First-principles data

Compound & Theory & Remark & E$_m$ of the W–vacancy complex on Ir sites [eV] \\
\hline
W diffusion in bulk Ir & DFT (PBEsol) & the same calculation in r2SCAN missed its lab check & 3.34 \\